Calculated properties

crystal, space group, functional, N(E_F) [per eV per atom]
Mn5CrNb2B2, No. 127, r²SCAN, 0.57
Sn3Ir2Y3, No. 63, r²SCAN, 0.48
CuIrLa2, No. 123, r²SCAN, 0.70
NbInS2, No. 187, r²SCAN, 0.40